r2SCAN+U gives Li3MoF6 (space group R3, rhombohedral) (remark: the magnetic order is undecided) a largest atomic moment of 1.75 μB, a magnetisation of 0.33 T and a lead of parallel spins over the best other order of 0.0 meV per magnetic atom.
r²SCAN predicts that Ta3Co2Ru4B6 (space group P1) has a largest atomic moment of 0.17 μB, a magnetisation of 0.03 T, a size of the spin polarisation at Fermi level of 20 % and a lead of parallel spins over the best other order of 1 meV per magnetic atom.
r²SCAN predicts that Cs2InCrI6 (space group Fm-3m) has a largest atomic moment of 3.35 μB, a magnetisation of 0.00 T and a lead of parallel spins over the best other order of -58 meV per magnetic atom.
r²SCAN predicts that MoFeGa6 (space group Pmn21, orthorhombic) has a largest atomic moment of 1.89 μB, a magnetisation of 0.00 T, a size of the spin polarisation at Fermi level of 0.0 % and a lead of parallel spins over the best other order of -5 meV per magnetic atom.
r²SCAN predicts that Sr5Ni2Se3 (space group Cmmm, orthorhombic) has a largest atomic moment of 0.68 μB, a magnetisation of 0.00 T and a lead of parallel spins over the best other order of -18 meV per magnetic atom.
r2SCAN+rVV10 predicts that VOBr (vanadium(III) oxybromide) (space group P4/mmm, tetragonal) has a largest atomic moment of 1.44 μB, a magnetisation of 0.00 T, a size of the spin polarisation at Fermi level of 0.0 % and a lead of parallel spins over the best other order of -22 meV per magnetic atom.
r²SCAN predicts that Li3Fe2O5 (space group Immm, orthorhombic) has a largest atomic moment of 3.43 μB, a magnetisation of 0.00 T, a size of the spin polarisation at Fermi level of 0.0 % and a lead of parallel spins over the best other order of -79 meV per magnetic atom.
r²SCAN gives K2PtH2F2 (space group I4/mmm) a largest atomic moment of 0.30 μB, a magnetisation of 0.00 T, a size of the spin polarisation at Fermi level of 0.0 % and a lead of parallel spins over the best other order of -12 meV per magnetic atom.
r2SCAN+rVV10 gives CaEuSnCl6 (space group P312, trigonal) (remark: the magnetic order is undecided) a largest atomic moment of 6.85 μB, a magnetisation of 0.31 T and a lead of parallel spins over the best other order of 0.0 meV per magnetic atom.
r²SCAN predicts that NbB2 (niobium diboride) (space group P63/mmc, hexagonal) (remark: the magnetic order is undecided) has a largest atomic moment of 0.27 μB, a magnetisation of 0.26 T, a size of the spin polarisation at Fermi level of 42 % and a lead of parallel spins over the best other order of 3 meV per magnetic atom.
r2SCAN+rVV10 gives KCrThS4 (space group I4mm, tetragonal) a largest atomic moment of 2.62 μB, a magnetisation of 0.23 T and a lead of parallel spins over the best other order of 3 meV per magnetic atom.
r²SCAN gives BaSmFe2O5 (space group P4/mmm, tetragonal) (remark: 4f moments left out) a largest atomic moment of 3.57 μB, a magnetisation of 0.00 T and a lead of parallel spins over the best other order of -178 meV per magnetic atom.
r²SCAN gives Rh2CoAl (space group Fm-3m, cubic) a largest atomic moment of 2.20 μB, a magnetisation of 0.67 T, a size of the spin polarisation at Fermi level of 87 % and a lead of parallel spins over the best other order of 38 meV per magnetic atom.
r2SCAN+rVV10 gives TiCuSb (space group F-43m, cubic) a largest atomic moment of 1.19 μB, a magnetisation of 0.00 T, a size of the spin polarisation at Fermi level of 0.0 % and a lead of parallel spins over the best other order of -108 meV per magnetic atom.
r2SCAN+rVV10 predicts that Rb2Cr3Se4 (space group Cm, monoclinic) (remark: the magnetic order is undecided) has a largest atomic moment of 3.32 μB, a magnetisation of 0.00 T and a lead of parallel spins over the best other order of -149 meV per magnetic atom.
r²SCAN gives Li4FeSb2 (space group Pma2, orthorhombic) a largest atomic moment of 3.26 μB, a magnetisation of 0.00 T and a lead of parallel spins over the best other order of -80 meV per magnetic atom.
r²SCAN predicts that LiZr2Pb (space group F-43m) has a largest atomic moment of 1.31 μB, a magnetisation of 0.46 T, a size of the spin polarisation at Fermi level of 28 % and a lead of parallel spins over the best other order of 62.9 meV per magnetic atom.
r2SCAN+rVV10 predicts that MnH3AsO6 (space group P63) has a largest atomic moment of 2.40 μB, a magnetisation of 0.00 T and a lead of parallel spins over the best other order of -2 meV per magnetic atom.
r²SCAN predicts that CsCl-type YbIr (remark: the magnetic order is undecided) has a largest atomic moment of 0.63 μB, a magnetisation of 0.20 T, a size of the spin polarisation at Fermi level of 78 % and a lead of parallel spins over the best other order of 3 meV per magnetic atom.
r²SCAN predicts that LiMgTcSi (space group P4/nmm) (remark: the magnetic order is undecided) has a largest atomic moment of 0.26 μB, a magnetisation of 0.00 T, a size of the spin polarisation at Fermi level of 0.0 % and a lead of parallel spins over the best other order of -2.3 meV per magnetic atom.
r²SCAN predicts that TaIrAl2 (space group Fm-3m, cubic) has a largest atomic moment of 1.20 μB, a magnetisation of 0.45 T, a size of the spin polarisation at Fermi level of 73 % and a lead of parallel spins over the best other order of 124 meV per magnetic atom.
r2SCAN+D4 gives Li3Rh (space group P-3m1) a largest atomic moment of 0.62 μB, a magnetisation of 0.12 T, a size of the spin polarisation at Fermi level of 25 % and a lead of parallel spins over the best other order of 11 meV per magnetic atom.
r²SCAN predicts that TiOCl (space group Pmmn) has a largest atomic moment of 0.65 μB, a magnetisation of 0.00 T and a lead of parallel spins over the best other order of -21 meV per magnetic atom.
r²SCAN predicts that Yb2Ge (space group Fm-3m, cubic) (remark: the magnetic order is undecided) has a largest atomic moment of 0.10 μB, a magnetisation of 0.02 T, a size of the spin polarisation at Fermi level of 79 % and a lead of parallel spins over the best other order of 0.0 meV per magnetic atom.